Ta3Nb4C2N5 in #156
functional: PET-OMat-S (machine-learned potential)
Hill-averaged shear modulus G_H: 193.8 GPa
Hill-averaged Young's modulus: 480.9 GPa
C11: 550.6 GPa
C12: 166.6 GPa
C13: 161.5 GPa
C33: 719.4 GPa

Hf2TaAu in P4/mmm
functional: mTASK
D(E) averaged from about 0.4 eV below to about 0.4 eV above E_F: 0.792 states/eV per atom

Cs2ThI6 in #225
functional: HSE
formation energy from the elements: -1.7 eV per atom

CdZn3Se2Te2 in Cm
functional: mBEEF
remark: doubtful: it includes the strain energy of another functional's geometry
formation energy from the elements: -0.6 eV per atom